DFT results

- NbRh4Ga3 (P2_1/m, monoclinic): DFT-r2SCAN net spin moment 0.0 μ_B/atom